DFT results

- clean (111) surface of copper in comparison with amorphous SiO2 bearing 4.1 OH per square nanometer, initial uptake of Hf(NO3)4 with no inhibitor, precursor at 10 Pa: transition-state theory on r2SCAN+rVV10 (no better than guessing on published processes) (remark: this method missed its lab check on sticking probabilities; first steps on ideal surfaces, not a film's selectivity; one patch of a glass that a learned potential made; the slab has a lower form; this approach missed its lab check on selectivity; uptake on Cu(111) may be too high) decadic logarithm of the uptake rate ratio r(Cu(111))/r(SiO2) at 250 °C 2.6, decadic logarithm of the uptake rate ratio r(Cu(111))/r(SiO2) at 350 °C 3.2